Q: What does LDA give for CaO₆SrTi₂ (No. 225) (remark: doubtful: the cell and its end members may not have kept one structure)?
A: The enthalpy of mixing ΔH_mix from the Pm3̄m end members SrTiO₃ and CaTiO₃ is 2.754 meV atom⁻¹.